Crystal; Space group; Case; observed; Functional; Remark; Incompressibility [GPa]
LaAuZn2Ga; #119; -; -; r2SCAN; -; 85
TaVMoRh; F-43m; -; -; PBEsol; -; 249
Zr2HfIn3; #123; -; -; PET-OMAD-S (machine-learned potential); -; 99
elemental iron; #225; at 7.5 GPa; Fe (bcc, Im-3m) at ambient pressure: bulk modulus 160 GPa; r2SCAN; doubtful; 349